Calculated properties

At the PBEsol on r2SCAN geometries level, Pd on Al's site in Ta2AlC (P63/mmc) (remark: not checked against measurements) shows a solution energy of Pd relative to bulk Pd and bulk Al of 0.17 eV.
According to HSE06 on r2SCAN geometries, an In atom (neighbours O at 2.10, 2.14, 2.16, 2.43 and 2.44 Å; nearest metal Ga at 2.90 Å; 3.36 Å from the defect) with the most spin in its sphere at an O vacancy holding one H (charge 0; as H on metal; the missing O was bonded to 1 In and 2 Ga; nearest metals Ga at 1.7 Å, Ga at 1.9 Å, Ga at 3.0 Å, Ga at 3.2 Å and In at 3.3 Å) in amorphous In-Ga oxide (In:Ga = 1:2) (remark: a learned potential made the glass; it may ionize in a larger cell; this form is never the stable one in HSE06) has a s-channel spin population in the atom's projector augmented-wave sphere of 0.105 electrons, a p contribution to the atom's net spin in its projector augmented-wave (PAW) sphere of 0.047 electrons and a n_d↑ − n_d↓ in the atom's PAW sphere of 0.012 electrons.
At the r2SCAN+rVV10 level, a shorted metal-ferroelectric-metal structure of Pca2_1 Hf₀.₅Zr₀.₅O₂(001) with W(110) as top and bottom electrodes (8-cation-layer ordered-alloy film, bcc-W electrodes strained to the film lattice, monodomain, sharp interfaces, P relative to cubic fluorite, topmost cation layer fully substituted with La, 1/2 O vacancies at the top interface per cation in that layer, P pointing toward the top electrode) (remark: not checked against measurements) shows a change in electron barrier height at the top interface relative to the stoichiometric interface of -0.49 eV.
At the r2SCAN level, a Ga atom (bonded to 4 O; 3.68 Å from the defect) at an O vacancy holding one H (charge +1; as H on metal; the missing O was bonded to 1 In and 2 Ga; nearest metals Ga at 2.1 Å, In at 2.5 Å, Ga at 2.6 Å, Ga at 3.2 Å and Ga at 3.4 Å) in amorphous In-Ga-Zn-O (In:Ga:Zn = 1:4:1) (remark: not checked against measurements; a learned potential made the glass; without the cell's charged background, about 0.2 eV higher per unit of positive charge; with the core hole its sign may differ) shows an initial-state ΔBE(Ga 1s) vs. the Ga mean in the defect-free film of 0.01 eV and a ΔE_B(Ga 1s, initial state) with respect to the same site in the defect-free cell of 0.06 eV.
At the HSE06-D3(BJ)//r2SCAN+rVV10 with a CCSD(T) cluster correction level, the reaction O-AlEt2* + H2O2 → O-AlEt(OOH)* + C2H6 (co-reactant's ligand exchange; following O-H* + AlEt3 → O-AlEt2* + C2H6; the grafted Al is bonded to one O and one OH of the surface) on α-cristobalite SiO₂(101) at a hydroxyl coverage of 4.9 nm⁻² (one OH per silanol Si) (simulation cell of area 1.63 nm²) (remark: r2SCAN+rVV10 missed its lab check on barriers) shows an energy barrier relative to the adsorbed reactants of 0.98 eV, an energy of the transition state with respect to the infinitely separated reactants of 0.13 eV and an activation barrier for the reverse reaction, starting from the adsorbed products of 1.43 eV.
According to r2SCAN, an O atom (bonded to 1 In and 2 Ga; 3.66 Å from the defect) at interstitial H (charge +1; as a hydroxyl; nearest metals Ga at 2.3 Å, Ga at 2.5 Å, Ga at 2.6 Å, Ga at 3.0 Å and Ga at 3.2 Å) in amorphous In-Ga mixed oxide with a molar In-to-Ga ratio of 1:5 (remark: not checked against measurements; a learned potential made the glass; without the cell's charged background, about 0.2 eV higher per unit of positive charge; with the core hole its sign may differ) has an initial-state ΔBE(O 1s) vs. the O mean in the defect-free film of -0.29 eV and a ΔE_B(O 1s, initial state) with respect to the same site in the defect-free cell of 0.04 eV.
At the rev-vdW-DF2 level, the reaction MoF3* → MoF2* + F* on Mo/Si-terminated tetragonal MoSi2(110) shows a Mo-F bond length in the transition state (breaking bond) of 3.03 Å, a ν_imag of the transition state (magnitude, slab frozen) of 54 1/cm, a net Bader charge of the adsorbate at the transition state of -1.31 e and a ZPE(TS) − ZPE(reactant state) of -0.01 eV.
At the HISS level, a Mg–H defect pair (Mg_Hf–Hᵢ) in hafnium zirconate (Pc, No. 7) (net spin moment: 1 μB for charge 0, 0 μB for charge -1, metastable defect configuration for charge -1) (remark: one charge is never the lowest (negative U); such barriers missed their lab check, and real ones can be far lower) shows a classical thermal barrier for electron capture from the 1D configuration-coordinate model, starting charge state 0 of 2.13 eV and a ΔE_b for e⁻ capture (Marcus), initial charge state 0 of 1.85 eV.
At the HSE06//r2SCAN+rVV10 level, an adsorbed Bi monomer on ML 1T-ZrS₂ (remark: the same calculation in r2SCAN+rVV10 missed its lab check on barriers) shows an E_a for hopping along the fast-diffusion direction of 0.267 eV.
At the DD-PBE0 on r2SCAN+rVV10 geometries level, Zr₄Ca₅O₁₃ (Cmc2₁, No. 36) shows a theoretical band-gap energy of 6.2 eV.
According to PBEsol, perovskite CaTiO3 with 1 In for Ti and 1 Ta for Ti in 8 formula units (lowest arrangement found, stress-free, space group P1, pseudocubic axes a ≤ b ≤ c) (remark: not checked against measurements) has a cell length a of 3.831 Å, a b of 3.852 Å, a length of lattice vector c of 3.864 Å, a V per formula unit of 57.01 Å3, a mean metal–anion–metal bridging angle between octahedra of 151.2 deg and a maximum angular distortion of the unit cell from 90° of 1.4 deg.
At the PBEsol level, molybdenum atoms randomly occupying nickel lattice sites in nickel monosilicide (Pnma, No. 62) (Ni-site fraction 24%, overall site fraction 12.0/100) (remark: a cell changed shape, which a film might not allow) shows a shortest Mo–Mo distance of 2.54 Å, a shortest Mo–Ni distance of 2.63 Å, a shortest Mo–Si distance of 2.34 Å, a shortest Ni–Ni distance of 2.48 Å, a shortest Ni–Si distance of 2.21 Å and a shortest Si–Si distance of 2.40 Å.
According to CCSD(T)//ωB97X-D3(BJ), the homogeneous gas-phase protolytic reaction between SiH₃Br and H₂ producing SiH₄ and HBr has a ΔH_r(T = 298 K) of 70.5 kJ mol⁻¹.
At the HSE06 ΔSCF on r2SCAN+rVV10 geometries level, a surface Ti atom (bonded to 5 O, and to F of the adsorbate; 0.8 Å below the adsorbate-free surface's top heavy atom) beside intact adsorbed HF on bare, unpassivated (101) surface of the anatase polymorph of TiO₂ (surface coverage 0.86 nm⁻²) (remark: its lab check passed, but had no case like this; its calibration, in a metal, may not carry over; less sure for a transition metal in a compound) shows a Ti 2p3/2 binding energy (referenced to the vacuum level of the adsorbate-free surface, calibrated to one measured line) of 463.69 eV.
According to r2SCAN with HSE06 band edges, a Ce atom occupying a Ta lattice site (Ce_Ta) in LiNbO3-type lithium metatantalate (chemical potentials referenced to the elemental phases) (remark: not checked against measurements) has a midgap formation energy of 1.07 eV and a most stable charge state with the Fermi level at midgap of -1 e.
At the RPBE level, an ordered alloy with Sb on 1 of 16 Ru sites in Ru (P63/mmc) (neutral Ru15Sb cell of symmetry P-6m2, in tension along [0001], other stresses relaxed) shows a tensile stress (true) at 11.1% extension of 29.6 GPa, a tensile stress (true) at 12.5% extension of 28.9 GPa and a tensile stress (true) at 15% extension of 27.6 GPa.
According to r2SCAN+rVV10//rev-vdW-DF2, the reaction Mo((CH3)3CN)2(N(CH3)2)2* → Mo((CH3)3CN)(N(CH3)2)2* + (CH3)3CN* on Si-terminated Mo5Si3(110) (remark: this method puts whole depositions too far uphill) has a ΔE_rxn (species adsorbed separately) of -1.71 eV.
At the r2SCAN on r2SCAN+rVV10 geometries level, a substrate-free Hf₀.₅Zr₀.₅O₂ film with a thickness of 6 cation layers, cut parallel to the (111) plane of the polar Pca21 crystal (polar axis c, Hf and Zr in alternate planes, with 1 × (OH⁻ added on the positive face and H⁺ added on the negative face), doped with 1 Ti for Hf per 45 Å² cell, dopants in the outermost cation layer at the polarization's positive face) (remark: not checked against measurements; sensitive to the arrangement of H) shows a dopant-induced shift in the vacuum-level step ΔE_vac (P+ surface minus P− surface) of 0.09 eV.
At the optB86b-vdW level, a bilayer of HfSSe (S-Hf-Se from the bottom) on ZrS2 midway between AbC AcB and AbC BaC stacking (sites lettered from the bottom, anions in capitals, strained to a common lattice) (remark: not checked against measurements) shows an electrostatic potential difference (vacuum above minus vacuum below) of 22.7 mV.
At the harmonic transition-state theory on RPBE//rev-vdW-DF2 level, the reaction Cu(dmap)2* → Cu(dmap)* + dmap* on Al-terminated θ-CuAl2(001) precovered with 16.4 H per nm² (1.83 nm² cell, dmap: 1-dimethylamino-2-propoxide) (remark: the surface itself rearranges; a bond is so stretched that an adsorbate may be little more than its pieces; the layer rearranges into a higher form than its reference, and a lower one may exist; an adsorbed state may be short-lived; it may split as it lands; may include a further rebuilding of the surface; may be too fast, as any rise to the separated fragments isn't counted) shows a log₁₀ of the forward rate constant k_f (s⁻¹) at 200 °C of 13.0, a log₁₀ of the forward rate constant k_f (s⁻¹) at 300 °C of 13.1 and a log₁₀ of the forward rate constant k_f (s⁻¹) at 400 °C of 13.1.
According to LAK on r2SCAN geometries, an O atom (bonded to 1 Ga and 2 Zn; 2.60 Å from the defect) at an O vacancy with one H 2.8 Å away (charge -1; as H on metal; the missing O was bonded to 2 Ga and 1 Zn; the metals nearest to the vacant site are Ga at 1.5 Å, Zn at 1.9 Å, Ga at 2.1 Å, Zn at 3.3 Å and Ga at 3.4 Å) in amorphous Ga-Zn oxide (Ga:Zn = 1:1) (remark: such values missed their lab check; a learned potential made the glass; metals trap two of the electrons) has an oxygen-17 quadrupolar coupling C_Q of 5.60 MHz.
At the r2SCAN+rVV10 level, the reaction H* + H* → H2(g) (recombinative desorption) at two neighbouring top atoms (Ga-H and Ga-H) on H-covered (0001) surface of In₀.₂₅Ga₀.₇₅N (0.75 ML H coverage, 1.11 nm² surface cell) (remark: this method missed its lab check on barriers; one random arrangement of the alloy) shows an E_act of 2.44 eV and an E_a,rev (from adsorbed products) of 0.36 eV.
At the RPBE level, a single Hf atom adsorbed on Zn(0001) (remark: the same calculation in r2SCAN+rVV10 missed its lab check on metal adatoms) shows an E_b of the adatom relative to the free atom (negative = bound) of -3.288 eV.
According to HSE06 on r2SCAN geometries, an O atom (neighbours Zn at 1.95 Å (which has 4 O), Zn at 1.99 Å (4 O), Zn at 2.06 Å (4 O), In at 2.22 Å (4 O); 2.88 Å from the defect) at an O vacancy with one H 3.9 Å away (charge 0; as H on metal; the missing O was bonded to 1 In and 3 Zn; the metals nearest to the vacant site are In at 1.9 Å, Zn at 1.9 Å, In at 2.4 Å, In at 2.6 Å and Zn at 3.2 Å) in amorphous In-Zn mixed oxide with a molar In-to-Zn ratio of 1:2 (remark: a learned potential made the glass; it may ionize in a larger cell; this form is never the stable one in HSE06) has a s-channel spin population in the atom's projector augmented-wave sphere of 0.006 electrons and a p contribution to the atom's net spin in its projector augmented-wave (PAW) sphere of 0.047 electrons.
At the optB86b-vdW on r2SCAN geometries level, Ge on Hf's site in HfC (Fm-3m) (rich limits set by the pure elements or spontaneous vacancies, ignoring other compounds) (remark: not checked against measurements) shows a dissolution energy of Ge from bulk Ge (Hf-rich) of 5.93 eV and a dissolution energy of Ge from bulk Ge (C-rich) of 4.51 eV.
At the r2SCAN ΔSCF level, an O atom (neighbours Ga at 1.99 Å (which has 5 O), In at 2.15 Å (5 O), In at 2.18 Å (6 O), In at 2.45 Å (5 O); 2.8 Å from the defect) at an O vacancy (charge +2; the missing O was bonded to 3 In; nearest metals In at 2.7 Å, In at 2.7 Å, Ga at 2.8 Å, In at 2.9 Å and In at 3.2 Å) in amorphous In-Ga mixed oxide with a molar In-to-Ga ratio of 1:1 (remark: not checked against measurements; a learned potential made the glass; without the cell's charged background, about 0.2 eV higher per unit of positive charge) shows a ΔE_B(O 1s) with respect to the pristine-film O average of -0.13 eV.
According to PBEsol ΔSCF on r2SCAN+rVV10 geometries, a Cl atom (bonded to Si and Co of the surface; one of 2 alike) of reacted SnCl4 (split into Cl2Sn (on Co and Si) and 2 × Cl (on Co and Si)) on CoSi₂(111) (bare, Si-Co-Si termination) (surface coverage 0.91 nm⁻²) (remark: not checked against measurements; other products may be lower) has a ΔBE(Cl 2p3/2) vs. Cl bonded to Sn in SnCl₄(g) (adsorbate-free surface work function Φ added) of -2.13 eV.
According to transition-state theory with Eckart tunneling on r2SCAN-D4//ωB97X-D3(BJ), the gas-phase protolysis Nb(CH3)3Cl2 + HI → Nb(CH3)3ClI + HCl (remark: the same calculation in ωB97M-V missed its lab check on rates) has a log10(k_∞/cm³ molecule⁻¹ s⁻¹) at 100 °C of -20.9, a log10(k_∞/cm³ molecule⁻¹ s⁻¹) at 200 °C of -19.3, a log10(k_∞/cm³ molecule⁻¹ s⁻¹) at 300 °C of -18.3 and a log10(k_∞/cm³ molecule⁻¹ s⁻¹) at 400 °C of -17.5.
At the HISS level, interstitial Ga near the interface of amorphous SiO2 on amorphous InGaZnO4 (model 2) (2.3 Å into the amorphous SiO2 from interface 2, bonded to 5 O at charge +3, bonded to 1 O at charge +1, Fermi level at the VBM of amorphous InGaZnO4, against α-Ga) (remark: one site in one model; a hybrid's energy for a metal is a doubtful reference; not checked against measurements) shows a defect formation energy E_f for q = +1 of -2.59 eV.
According to PBEsol ΔSCF on r2SCAN+rVV10 geometries, a C atom (in C4H10AlO; bonded to 2 H, O and C) of the adsorbed product of the step O-AlEt2* + H2O2 → O-AlEt(OEt)* + H2O (earlier: AlEt3 monomer binds at O-H and loses Et as C2H6) on hydroxylated α-Al2O3(0001), with 15.3 bridging OH per nm² (coverage 0.73 per nm²) (remark: not checked against measurements; the product may have lower forms) has a C 1s BE shift from gas-phase Et3Al (reference atom: C bonded to 3 H and C) of 0.12 eV.
At the harmonic transition-state theory on r2SCAN+rVV10//rev-vdW-DF2 level, the reaction HI* → H* + I* on Mo(110) precovered with 3.6 PF3 per nm² (1.12 nm² cell) (remark: the same calculation in rev-vdW-DF2 missed its lab check on clean surfaces' barriers; the saddle is mainly another motion than the bond's breaking) shows a log₁₀ of the forward rate constant k_f (s⁻¹) at 200 °C of 11.3, a log₁₀ of the forward rate constant k_f (s⁻¹) at 300 °C of 11.5, a log₁₀ of the forward rate constant k_f (s⁻¹) at 400 °C of 11.7 and a base-10 logarithm of the per-site reverse rate constant in s⁻¹ at 300 °C and unit coverages of -10.2.
According to r2SCAN+rVV10, the reaction H* + Cl* → HCl(g) (recombinative desorption) at neighbouring atoms of two dimers in one row (Ge-H and Sn-Cl) on hydrogen-passivated (2×1) reconstruction of the germanium (001) surface, outside the reaction site (surface supercell of 2.56 nm²) (remark: this method missed its lab check on barriers; no saddle was found) has an E_act of 2.15 eV.